Simulation summary

Within harmonic transition-state theory on rev-vdW-DF2, the dissociation of adsorbed MoO2F2 into adsorbed MoO2F and F on B-precovered Mo(110) (23.2 B atoms per nm²) (1.12 nm² cell) (remark: this method missed its lab check on clean surfaces' barriers; may be too fast, as any rise to the separated fragments isn't counted) is found to have a log10 k_fwd (s⁻¹) at 200 °C of 9.3, a log10 k_fwd (s⁻¹) at 300 °C of 9.8, a log10 k_fwd (s⁻¹) at 400 °C of 10.1 and a log10 γ at 300 °C, γ = reaction probability per gas-surface collision of -3.3.
the reaction IrO(Cp)* → IrO* + (Cp)* on Ir(211) was studied in harmonic transition-state theory on rev-vdW-DF2 (remark: this method missed its lab check on barriers; no saddle, as the path falls straight to the products), where its log10 k_fwd (s⁻¹) at 200 °C equals 13.0, its log10 k_fwd (s⁻¹) at 300 °C equals 13.1, its log10 k_fwd (s⁻¹) at 400 °C equals 13.1 and its log10 of the reverse reaction rate per site in s⁻¹ at unit coverages and 300 °C equals 3.9.
Within harmonic transition-state theory on optB88-vdW//rev-vdW-DF2, the elementary step N2H4(ad) → NH2NH(ad) + H(ad) on acac-modified Ru(0001) (ligand density 1.9 nm⁻²) (1.59 nm² cell, acac: acetylacetonate) (remark: the same calculation in rev-vdW-DF2 missed its lab check on clean surfaces' barriers; the barrier may be far too high, as the path may not begin at the reactant's lowest pose) is found to have a log10 k_fwd (s⁻¹) at 200 °C of -0.1, a log10 k_fwd (s⁻¹) at 300 °C of 2.4, a log10 k_fwd (s⁻¹) at 400 °C of 4.1 and a log10 of the reverse reaction rate per site in s⁻¹ at unit coverages and 300 °C of 1.8.
the bond scission of adsorbed CCO that gives C2* and O* on rhodium (211) was studied in harmonic transition-state theory on r2SCAN+rVV10//rev-vdW-DF2 (remark: the same calculation in rev-vdW-DF2 missed its lab check on barriers; the slab's lower magnetic state isn't used), where its log10 k_fwd (s⁻¹) at 200 °C equals -7.2, its log10 k_fwd (s⁻¹) at 300 °C equals -3.8, its log10 k_fwd (s⁻¹) at 400 °C equals -1.4 and its log10 of the reverse reaction rate per site in s⁻¹ at unit coverages and 300 °C equals -3.8.
TiI3* → TiI2* + I* on C49 TiSi2(021) (Si-terminated, a < c < b setting) was studied in harmonic transition-state theory on RPBE//rev-vdW-DF2, where its log10 k_fwd (s⁻¹) at 200 °C equals 10.6, its log10 k_fwd (s⁻¹) at 300 °C equals 10.9, its log10 k_fwd (s⁻¹) at 400 °C equals 11.1 and its log10 of the reverse reaction rate per site in s⁻¹ at unit coverages and 300 °C equals 6.0.